Computed values

[r²SCAN on r²SCAN+rVV10 geometries] bare Ru(0001), O atom (bonded to C and Ti) of intact adsorbed Ti(OiPr)4, coverage 0.63 per nm² (remark: a charge-transfer final state, so the main line may lie higher): q_Bader(O) with the core hole (hole charge included) = -0.71 e, adsorbate Bader electron gain in the core-hole state (overstates charge transfer) = 0.71
[harmonic transition-state theory on optB88-vdW//rev-vdW-DF2] reaction Al(CH3)3* → Al(CH3)2* + CH3* on the Al/Ir termination of IrAl(110) precovered by Cl at 7.8 per nm², cell cross-section 1.02 nm^2 (remark: the same calculation in rev-vdW-DF2 missed its lab check on clean surfaces' barriers; the layer rearranges into a higher form than its reference, and a lower one may exist; any barrier to entering the layer is left out; only an estimate, as no saddle converged): log10(reaction probability per collision from the gas) at 300 °C, site blocking by the layer ignored = -0.8
[PBEsol on HSE06 geometries] ferroelectric orthorhombic HfO2, tungsten dopant on a hafnium site (W_Hf), charge 0, spin 1, about C1 symmetry, nucleus: O with 1 W at 2.09 Å and 3 Hf at 2.13 to 2.25 Å, 2.09 Å from the atom with the most spin (remark: the electron may be partly the host's own): isotropic hyperfine interaction with the oxygen-17 nucleus = 1.32 MHz, electron–nuclear dipolar coupling constant T for ¹⁷O (A∥ = A_iso + 2T) = 2.46 MHz, ¹⁷O quadrupole coupling constant = -2.62 MHz, Voronoi spin population of the atom = 0.065 electrons
[DFT (LDA)] polar orthorhombic (Pca21) ZrO2 with Ga on 6.25% of the cation sites and compensating vacancies on 1.56% of the O sites, (111) film at -1% biaxial strain, one quasi-random Zr30Ga2O63 cell, lowest unconstrained path found for polarization reversal in 32 formula units (remark: not checked against measurements; the polar phase is strongly distorted): barrier height for polarization switching = 20.8 meV per formula unit
[PBEsol on rescaled r²SCAN geometries] PtAl2 (Fm-3m), free-standing 1.46 nm thick (110) film, 7 atomic layers (remark: this method missed its lab check on elements' work functions): work function Φ = 4.59 eV
[PBEsol on HSE06 geometries] beta-Si3N4, hafnium–silicon complex (Hf_Si–Si_N), charge 0, spin 1/2, on the N site with 3 Si at a mean 1.74 Å, about C1 symmetry, nucleus: Si with 3 N at 1.74 to 1.76 Å and 1 Si at 2.35 Å, 2.35 Å from the atom with the most spin (remark: the isotropic part lacks core polarization): ²⁹Si Fermi contact term = 13.8 MHz, ²⁹Si anisotropic hyperfine parameter b (with A∥ = a + 2b) = 1.34 MHz
[RPBE//rev-vdW-DF2] WOCl4(ads) → WOCl3(ads) + Cl(ads) on WSi2(112) (tetragonal, Si termination, O precoverage 12.1 nm⁻²), cell cross-section 1.24 nm^2 (remark: the barrier may be far too high, as the path may not begin at the reactant's lowest pose; the surface itself rearranges; the layer rearranges into a higher form than its reference, and a lower one may exist; may include a further rebuilding of the surface; a lower path, on which other bonds change too, may exist): TS energy vs. gas-phase reactant = 2.28 eV
[HSE06 on r²SCAN geometries] InGaZnO4, recoiling O atom, layered, Ga/Zn-ordered structure, axes b < a < c, bonded to 3 In and 1 Zn, 182-atom cell at 0 K, kicked along [0.54 -0.85 1], 38° from pointing at a bonded neighbour, on a line that passes 0.7 Å from the O atom 4.7 Å ahead, one trajectory after a recoil of 18.8 eV (remark: not checked against measurements): excess energy of the relaxed damaged cell over the undamaged cell = 6.12 eV
[r²SCAN+rVV10] a shorted capacitor of wurtzite Zn0.67Mg0.33O (0001) between Ti-ended TiC(111) electrodes, 8 cation planes thick, ordered alloy with zigzag chains of the rarer cation, rock-salt TiC strained to fit the film, single domain (remark: not checked against measurements): bulk value of the average out-of-plane cation–anion polar shift = 0.61 Å
[r²SCAN+rVV10] ScF3(100) at its fivefold site, ligand transfer F* + AlCl(CH3)2 → Cl* + AlF(CH3)2, which hands Cl to a top Sc atom (originally bonded to 5 F; already with 1 Cl in place of as many F), 1.62 nm^2 surface supercell (remark: other bonds change too; the saddle covers only part of the step; the saddle may be that of another motion): ZPE correction to Ea (from the adsorbed state) = 0.01 eV, zero-point correction to the apparent activation barrier, measured from the separated reactants = 0.02 eV
[DFT-HSE06] corundum (Al2O3), diffusion of interstitial manganese, path: the lowest for long-range travel within one plane, charge +1 (remark: a change of spin could lower the barrier; a rival form or path lies close; not checked against measurements): ΔVm (> 0 if the migration barrier rises under compression) = 9.1 Å3
[rev-vdW-DF2] the reaction CHC* → CH* + C* on Si/Ti-terminated C54-TiSi2(131) (axes a < b < c): d(C–C) at the saddle point for the bond being cleaved = 2.24 Å, imaginary frequency of the transition state (magnitude, rigid slab) = 299 cm-1, net Bader charge on the adsorbate in the activated complex = -3.07 e, zero-point energy correction to the forward activation energy = -0.05 eV
[r²SCAN+rVV10] a shorted capacitor of tetragonal (P4mm) PbZr0.5Ti0.5O3 (001) between Pd(001) electrodes, 16 cation planes thick, ending in (Zr,Ti)O2 below and PbO above, ordered alloy, fcc Pd strained to fit the film, single domain, polarized away from the top interface, planes counted from the interface that the polarization points away from (remark: not checked against measurements; an interface reacted): DOS at the Fermi level in cation layer 13 = 0.00052 per eV per cation, DOS at the Fermi level in cation layer 14 = 0.0095 per eV per cation, DOS at the Fermi level in cation layer 15 = 0.021 per eV per cation, DOS at the Fermi level in cation layer 16 = 0.089 per eV per cation
[DFT-r2SCAN] amorphous 1:3:6 indium-gallium-zinc oxide, Zn atom (bonded to 4 O; 3.64 Å from the defect) at an O vacancy (charge +2; the missing O was bonded to 1 Ga and 3 Zn; nearest metals Zn at 1.7 Å, Ga at 2.3 Å, Ga at 2.6 Å, Zn at 2.8 Å and Zn at 2.8 Å) (remark: not checked against measurements; a learned potential made the glass; includes a lasting rearrangement of the glass; without the cell's charged background, about 0.2 eV higher per unit of positive charge; with the core hole its sign may differ): initial-state contribution to the Zn 1s binding energy shift from the average over Zn atoms in the defect-free film = 0.21 eV, initial-state zinc 1s core-electron binding energy minus that of the same atom without the defect = -0.22 eV
[HISS] missing Si atom near the interface of SiO2 with Si(001) (model 3), 0.5 Å past interface 1 into silicon, position bonded to 4 Si, electron chemical potential at the Si VBM, atomic chemical potential from Si (remark: one site in one model; includes a wider rearrangement of the stack; its rebonding leaves an atom further out short of a bond; not checked against measurements): formation energy (q = -2) = 5.18 eV
[HISS + one-dimensional multiphonon theory with HSE06 coupling] wurtzite ZnO, gallium–vacancy complex (Ga_Zn–V_O), net spin moment: 1 μB for charge +2, 0 μB for charge +1 (remark: one charge is never the lowest (negative U); the pair isn't bound at some charges; such values missed their lab check badly, and real capture can be far faster): electron capture cross section by direct multiphonon emission at room temperature for the defect in charge state +2 = 4.6e-14 cm², direct nonradiative multiphonon hole capture cross section at room temperature, initial charge state +1 = 3.5e-19 cm²
[transition-state theory on HSE06-D3(BJ)//r²SCAN+rVV10] H-Ge(100) surface (2×1, 1 H on each dimer atom), etch step (*Ge)2(*GeH)Ge• + COF2(g) → (*Ge)2(*GeH)GeF + COF(g) (the dangling bond taking F from COF2), supercell cross-section 1.28 nm² (remark: this method missed its lab check on barriers; semilocal DFT tends to lower or remove radicals' barriers): log10 of the reaction rate per free site in s⁻¹ from the gas phase at 1 Torr and 25 °C = -18.4, log10 of the reaction rate per free site in s⁻¹ from the gas phase at 1 Torr and 250 °C = -9.3, log10 of the reaction rate per free site in s⁻¹ from the gas phase at 1 Torr and 600 °C = -4.2, log10 of the rate constant in s⁻¹ for passage from the adsorbed state through the TS at 25 °C = -11.4, log10 of the rate constant in s⁻¹ for passage from the adsorbed state through the TS at 250 °C = -1.1
[DFT-r2SCAN] O at the site of an arsenic dangling bond with three Ga neighbours, near the interface of a HfO2 on GaAs(110) stack, 1.1 Å into the GaAs from interface 2, lower (110) face of GaAs against HfO2 (remark: one site in one model; shallow levels aren't counted; the defect moves or rebonds away from this site; includes a wider rearrangement of the stack): most stable defect charge state with the Fermi energy at the valence-band maximum of GaAs = 0.00 e, stable charge state at the CBM of GaAs = -2 e
[DFT-r2SCAN] beta-Ga2O3 (C2/m), Zr on Ga's site next to a vacancy of Ga, in its lowest form at each charge (remark: the supercell may bias an open shell's anisotropy; not checked against measurements): formation energy sensitivity to equibiaxial tensile strain in the (001) plane for the defect with charge 0, ∂E_form/∂ε = -37 meV/%, ∂E_form/∂ε for [100] uniaxial loading with free lateral relaxation, tensile strain positive, charge 0 = -33 meV/%
[LAK on r²SCAN geometries] amorphous Ga-Zn-O with Ga:Zn = 1:2, O atom (bonded to 1 Ga and 2 Zn at 1.83 to 1.95 Å), sample 5, generated by quenching, no defect introduced (remark: such values missed their lab check; a learned potential made the glass): ¹⁷O quadrupolar coupling constant C_Q = 4.08 MHz
[LAK on r²SCAN geometries] InGaZnO4 (space group R3m) doped with 1.4×10²¹ cm⁻³ Br on 2.78% of the O sites, Ga–Zn layer-segregated crystal, periodically repeated neutral dopant, mirror-only (m) site next to 1 Ga and 3 Zn, fixed undoped r2SCAN cell, no spin–orbit coupling (remark: not checked against measurements): number of conduction electrons per impurity atom = 1
[RPBE-D3(0) on r²SCAN+rVV10 geometries] lone Se atom on unsupported graphene having a 21.8° tilt boundary of pentagon-heptagon defects (remark: r2SCAN+rVV10 missed the one such barrier measured; bonds of the sheet break open; partly strain, at r2SCAN+rVV10's lattice constant): ΔE from the free atom to the saddle point for through-sheet diffusion = 5.36 eV
[r²SCAN with half a core hole] amorphous Ga-Zn-O with Ga:Zn = 2:1, O atom (neighbours Ga at 1.83 Å (which has 4 O), Ga at 1.84 Å (4 O), Zn at 2.02 Å (4 O)), defect-free quenched configuration #7, spectral broadening 1 eV, measured ZnO peak used as the energy calibration standard (remark: such values missed their lab check; a learned potential made the glass): oxygen K-edge XAS onset (0.25 Mb cross-section threshold) = 532.84 eV, spectral centroid Ec of the oxygen K-edge absorption in the range 528 to 548 eV = 539.10 eV, E_peak of the O K-edge absorption (single peak) = 536.1 eV
[DFT-r2SCAN] wurtzite BeO (P63mc), B on Be's site, net spin 0 μB at charge -1 and 1 μB at charge -2 (remark: it has rearranged away from the named sites; one charge is never the lowest (negative U); this method missed its lab check): E(1−/2−) - E_VBM = 7.94 eV, E_CBM - E(1−/2−) = 0.62 eV